{"compound": "wolframite-type InTaO4", "system": "platinum replacing indium, 12.5% Pt-doped", "method": "HISS", "calculated widest gap near the Fermi level [eV]": 2.931, "calculated gap between filled and empty levels [eV]": 2.931, "net spin moment of the cell [μB]": 1, "largest spin moment on one atom [μB]": 0.633}
{"compound": "PoGa2Se4", "space_group": "I4/m", "system": "(100) surface, 3.8 Å film", "method": "PBEsol", "calculated band gap [eV]": 0.00}
{"compound": "MoNiAl10", "space_group": "R-3", "system": "palladium replacing nickel, 1 out of 4", "method": "vdW-DF", "density of states within about 0.4 eV of the Fermi level [states/eV per atom]": 0.494}
{"compound": "ordered ZrIn0.5Al0.5 (110) surface", "space_group": "P4/mmm", "system": "8.6 Å thin film", "method": "TASK", "density of states within about 0.2 eV of the Fermi level [states/eV per atom]": 0.730}
{"compound": "Ag2ZnSiO4", "space_group": "I-4", "method": "r2SCAN", "hole mass (harmonic mean over directions) [m_e]": 2.311}
{"compound": "SrCaIn2Al2Te5Se3", "space_group": "P1", "method": "PET-MAD-S 1.6+D3(BJ) (machine-learned potential)", "transverse speed of sound in a polycrystal [km/s]": 1.792, "elastic Debye temperature [K]": 188.0}
{"compound": "Sr3AgIn", "system": "(001) film, about 11 Å thick ({110} on the underlying tetragonal axes), with Tl for the outermost In", "method": "HSE06", "calculated band gap [eV]": 0.00}
{"compound": "ZrSn3Se8", "space_group": "P2/m", "system": "sheet, 1 layer", "method": "HSE06+D3", "cleavage energy [J/m2]": 0.21}
{"compound": "AlB2-type HfB2", "method": "r2SCAN+rVV10", "density of states within about 0.4 eV of the Fermi level [states/eV per atom]": 0.094}
{"compound": "Au2Ag8Zn", "space_group": "C2/m", "system": "(001) surface, 12.3 Å film", "method": "PBEsol", "surface energy [J/m2]": 1.25}
{"compound": "NiCo2O4", "space_group": "I41/amd", "system": "gold replacing nickel, 1 out of 4", "method": "r2SCAN", "density of states within about 0.4 eV of the Fermi level [states/eV per atom]": 0.358, "spin polarisation near the Fermi level [%]": -48.04, "net spin moment of the cell [μB]": 6.999, "largest spin moment on one atom [μB]": 1.619}
{"compound": "ZrSnPtS6", "space_group": "Cm", "system": "sheet, 1L", "method": "rVV10", "formation energy [eV/atom]": -0.77}
{"compound": "Mg2TiGeN4", "space_group": "Pmn21", "method": "PBEsol", "volume [Å³/atom]": 12.1}
{"compound": "MgSiO3", "space_group": "Imm2", "system": "neutral antisite magnesium on the silicon sublattice (site 1 of 2), 30-atom simulation cell", "method": "mTASK", "net spin moment of the cell [μB]": 1.998, "largest spin moment on one atom [μB]": 0.364}
{"compound": "La2YSb2 (100) surface", "space_group": "P4/mbm", "system": "12.5 Å thin film", "method": "HSE12+SOC", "calculated band gap [eV]": 0.00}
{"compound": "Mn4Co8Al2SnSi", "space_group": "C2/m", "method": "HSE06", "calculated band gap [eV]": 0.00}